DFT results

r2SCAN+SOC gives Al3InP2Sb2 [Cm] an energy relative to the composition-weighted average of Al<sub>2</sub>PSb and In<sub>2</sub>PSb in their Cm forms of 16.08 meV per atom.